Computed values

DFT-HSE06 run on MgSe2 (Pnnm) finished: theoretical least direct gap = 2.16 eV
DFT-HSE06 run on CaIn2As2 (P63/mmc) finished: theoretical band gap = 0.6 eV
r²SCAN+U run on Fe2Sb2O7 (Fd-3m) finished: largest atomic moment = 3.55 μB, magnetisation = 0.00 T, lead of parallel spins over the best other order = -6 meV per magnetic atom
DFT-HSE06 run on La2CeO5 (Pnma) finished: theoretical band gap = 3.8 eV